Simulation summary

Formula, Space group, Theory, Result
CaLaMg2Co, P4/mmm, r2SCAN, Ca 3d projected DOS at the Fermi level (states/eV per Ca atom) 0.45; La 5d projected DOS at the Fermi level (states/eV per La atom) 0.66; La 4f projected DOS at the Fermi level (states/eV per La atom) 0.12; Co 3d projected DOS at the Fermi level (states/eV per Co atom) 0.49
RaPd(IO3)4, "P1, no. 1", r2SCAN, number of 4d electrons per palladium atom in filled states 8.5; Pd 4d-band center vs. VBM (occupied states) -1.19 eV; number of 5p electrons per iodine atom in filled states 2.2; I 5p-band center vs. VBM (occupied states) -5.63 eV; number of 2p electrons per oxygen atom in filled states 4.9; O 2p-band center vs. VBM (occupied states) -3.02 eV
HfZrMoNi, "F-43m, no. 216", r2SCAN, volume-normalized absorption cross section of a small nanosphere in water (400–700 nm) 14 μm²/μm³; volume-normalized absorption cross section of a small nanosphere in water (700–1350 nm) 3.3 μm²/μm³
NiGaAl4, "I41/amd, no. 141", r2SCAN, electronic DOS at the Fermi energy 0.23 per eV per atom
V2O5, "Pnma, no. 62", r²SCAN+rVV10, elastic stiffness C44 32.4 GPa; elastic stiffness C55 27.4 GPa; elastic stiffness C66 39.3 GPa
PdTeSe, P21/m, r2SCAN, real part ε1 of the complex permittivity for 633 nm light -11; ε″(633 nm) 24
FeIr3Zn2, "Cmmm, no. 65", r2SCAN, unscreened plasma frequency 4.14 eV; r.m.s. Fermi speed 5.42 ×10⁵ m/s; interconnect figure of merit ρλ 16.5 ×10⁻¹⁶ Ω m²; lowest plasma frequency ωp 3.22 eV; Drude plasma energy (maximum over directions) 5.01 eV; resistivity × MFP along the best axis 11.7 ×10⁻¹⁶ Ω m²
Cu5ZnGe, C2/c, r2SCAN, imaginary part of the interband dielectric function at 0.5 eV 100; imaginary part of the interband dielectric function at 0.75 eV 54; imaginary part of the interband dielectric function at 1 eV 32; imaginary part of the interband dielectric function at 1.25 eV 21; imaginary part of the interband dielectric function at 1.5 eV 16; imaginary part of the interband dielectric function at 2 eV 13